First-principles data

harmonic transition-state theory on RPBE//rev-vdW-DF2 gives the reaction MoO2(acac)2* → MoO2(CH3C(O)CC(CH3)O)(acac)* + H* on Mo(110) precovered with 1.1 acac per nm² (1.75 nm² cell, acac: acetylacetonate) (remark: the barrier may be far too high, as the path may not begin at the reactant's lowest pose; the search may have missed a lower arrangement of the layer; may be too fast, as any rise to the separated fragments isn't counted) a log10 of the reaction probability per collision from the gas (300 °C, if the layer doesn't block it) of 0.0.

harmonic transition-state theory on RPBE//rev-vdW-DF2 predicts that the reaction SiH3CH3* → CH3* + SiH3* on Si-terminated NbSi2(10-12) precovered with 13.7 Si per nm² (1.53 nm² cell) (remark: the layer has a lower arrangement that the search missed) has a log10 of the reaction probability per collision from the gas (300 °C) of -22.1.

harmonic transition-state theory on optB88-vdW//rev-vdW-DF2 predicts that the elementary step CH₃CH₂OH* ⟶ CH₂CH₂OH* + H* on an Ir(111) surface precovered with hexafluoroacetylacetonate at 1.9 nm⁻² (1.61 nm² cell, hfac: hexafluoroacetylacetonate) (remark: the same calculation in rev-vdW-DF2 missed its lab check on clean surfaces' barriers; any barrier to entering the layer is left out) has a log10 of the reaction probability per collision from the gas (300 °C, if the layer doesn't block it) of -0.9.

harmonic transition-state theory on r2SCAN+rVV10//rev-vdW-DF2 gives SiH₂I₂* → SiHI₂* + H* on Cl-precovered, Si-terminated Mo₃Si(110) (8.9 Cl/nm²) (1.35 nm² cell) (remark: the same calculation in rev-vdW-DF2 missed its lab check on clean surfaces' barriers; the barrier may be too high, as the path starts above the reactants' lowest state; the surface itself rearranges; the layer rearranges into a higher form than its reference, and a lower one may exist) a log10 of the reaction probability per collision from the gas (300 °C, if the layer doesn't block it) of -24.8.

harmonic transition-state theory on RPBE//rev-vdW-DF2 predicts that SiH₃CH₃* → CH₃* + SiH₃* on silicon-terminated tetragonal MoSi₂(112) with 8.1 preadsorbed Cl/nm² (1.24 nm² cell) (remark: the layer has a lower arrangement that the search missed; the surface itself rearranges; the layer rearranges into a higher form than its reference, and a lower one may exist; may include a further rebuilding of the surface) has a log10 of the reaction probability per collision from the gas (300 °C, if the layer doesn't block it) of -37.5.

harmonic transition-state theory on RPBE//rev-vdW-DF2 gives the reaction AlH3(N(CH3)3)* → AlH2(N(CH3)3)* + H* on Al-terminated Al3Ta(110) precovered with 7.2 CH3 per nm² (1.4 nm² cell) (remark: the layer has a lower arrangement that the search missed; any barrier to entering the layer is left out; only an estimate, as no saddle converged; may be too fast, as any rise to the separated fragments isn't counted) a log10 of the reaction probability per collision from the gas (300 °C, if the layer doesn't block it) of -10.8.

harmonic transition-state theory on r2SCAN+rVV10//rev-vdW-DF2 predicts that the elementary step CH₃CH₂I* ⟶ CH₃CHI* + H* on a Ru(0001) surface precovered with hexafluoroacetylacetonate at 1.3 nm⁻² (1.59 nm² cell, hfac: hexafluoroacetylacetonate) (remark: the same calculation in rev-vdW-DF2 missed its lab check on clean surfaces' barriers; any barrier to entering the layer is left out; only an estimate, as no saddle converged; further bonds break past the saddle) has a log10 of the reaction probability per collision from the gas (300 °C, if the layer doesn't block it) of 0.0.

harmonic transition-state theory on r2SCAN+rVV10//rev-vdW-DF2 predicts that the reaction CoCp2* → Co(cyclo[CCHCHCHCH])(Cp)* + H* on Co/Si-terminated CoSi(100) precovered with 1.9 (Cp) per nm² (1.56 nm² cell) (remark: the same calculation in rev-vdW-DF2 missed its lab check on clean surfaces' barriers; any barrier to entering the layer is left out; the slab's lower magnetic state isn't used; may be too fast, as any rise to the separated fragments isn't counted) has a log10 of the reaction probability per collision from the gas (300 °C, if the layer doesn't block it) of 0.0.

harmonic transition-state theory on RPBE//rev-vdW-DF2 gives the dissociation of adsorbed RuCl₂(CO)₃ into adsorbed RuCl₂(CO)₂ and CO on the Al-terminated RuAl(100) surface precovered with 14.9 aluminum atoms per nm² (1.07 nm² cell) (remark: the layer is metastable; only an estimate, as no saddle converged; may be too fast, as any rise to the separated fragments isn't counted; further bonds break past the saddle) a log10 of the reaction probability per collision from the gas (300 °C) of 0.0.

harmonic transition-state theory on optB88-vdW//rev-vdW-DF2 predicts that the reaction Si3H8* → SiH3SiH2* + SiH3* on Si-terminated tetragonal WSi2(112) precovered with 8.0 Cl per nm² (1.24 nm² cell) (remark: the same calculation in rev-vdW-DF2 missed its lab check on clean surfaces' barriers; the layer has a lower arrangement that the search missed; the surface itself rearranges; counts from the reactant's rearranged layer; the top may be too high, as its layer is in a higher form than the reactant's; may include a further rebuilding of the surface) has a log10 of the reaction probability per collision from the gas (300 °C, if the layer doesn't block it) of -20.5.

harmonic transition-state theory on optB88-vdW//rev-vdW-DF2 gives the reaction Ti(C6H6)2* → Ti(cyclo[CCHCHCHCHCH])(C6H6)* + H* on Si-terminated C54-TiSi2(111) precovered with 13.2 H per nm² (1.82 nm² cell) (remark: the same calculation in rev-vdW-DF2 missed its lab check on clean surfaces' barriers; the layer has a lower arrangement that the search missed; the surface itself rearranges; counts from the reactant's rearranged layer; the search may have missed a lower arrangement of the layer; may include a further rebuilding of the surface; any barrier to entering the layer is left out; may be too fast, as any rise to the separated fragments isn't counted) a log10 of the reaction probability per collision from the gas (300 °C, if the layer doesn't block it) of -4.5.

harmonic transition-state theory on r2SCAN+rVV10//rev-vdW-DF2 predicts that Ta(CH₃)₃Cl₂* dissociation to Ta(CH₃)₂Cl₂* and CH₃* on the Si-terminated TaSi₂(10-12) surface at a precoverage of 17.7 Ta nm⁻² (1.53 nm² cell) (remark: the same calculation in rev-vdW-DF2 missed its lab check on clean surfaces' barriers; the layer has a lower arrangement that the search missed; the surface itself rearranges; the saddle is mainly another motion than the bond's breaking; may be too fast, as any rise to the separated fragments isn't counted) has a log10 of the reaction probability per collision from the gas (300 °C) of 0.0.

harmonic transition-state theory on optB88-vdW//rev-vdW-DF2 predicts that the reaction NiCp(NO)* → Ni(Cp)* + NO* on Ni-terminated δ-Ni2Si(100) (axes b < a < c) precovered with 3.8 Cl per nm² (1.05 nm² cell) (remark: the same calculation in rev-vdW-DF2 missed its lab check on clean surfaces' barriers; the layer rearranges into a higher form than its reference, and a lower one may exist; may be too fast, as any rise to the separated fragments isn't counted) has a log10 of the reaction probability per collision from the gas (300 °C, if the layer doesn't block it) of 0.0.

harmonic transition-state theory on rev-vdW-DF2 predicts that the reaction Rh(acac)(cod)* → Rh(cyclo[CH2CH2CHCHCH2CHCHCH])(acac)* + H* on Rh(111) precovered with 7.6 O per nm² (1.57 nm² cell, acac: acetylacetonate, cod: 1,5-cyclooctadiene) (remark: this method missed its lab check on clean surfaces' barriers; the layer has a lower arrangement that the search missed; the layer rearranges into a higher form than its reference, and a lower one may exist; the search may have missed a lower arrangement of the layer; may be too fast, as any rise to the separated fragments isn't counted) has a log10 of the reaction probability per collision from the gas (300 °C, if the layer doesn't block it) of -5.5.

harmonic transition-state theory on r2SCAN+rVV10//rev-vdW-DF2 gives the reaction Co(CO)3(NO)* → Co(CO)2(NO)* + CO* on Si-terminated CoSi2(111) precovered with 5.4 CH3 per nm² (1.12 nm² cell) (remark: the same calculation in rev-vdW-DF2 missed its lab check on clean surfaces' barriers; the surface itself rearranges; any barrier to entering the layer is left out; may be too fast, as any rise to the separated fragments isn't counted) a log10 of the reaction probability per collision from the gas (300 °C, if the layer doesn't block it) of -4.1.

harmonic transition-state theory on rev-vdW-DF2 gives the reaction AlH(CH3)2* → AlH(CH3)* + CH3* on Al-terminated γ-TiAl(110) precovered with 7.3 I per nm² (1.37 nm² cell) (remark: this method missed its lab check on clean surfaces' barriers; the layer has a lower arrangement that the search missed; the barrier may be too high, as the path starts above the reactants' lowest state; the surface itself rearranges; counts from the reactant's rearranged layer; the top may be too high, as its layer is in a higher form than the reactant's; the search may have missed a lower arrangement of the layer; may include a further rebuilding of the surface; any barrier to entering the layer is left out; no saddle was found on the path) a log10 of the reaction probability per collision from the gas (300 °C, if the layer doesn't block it) of -7.6.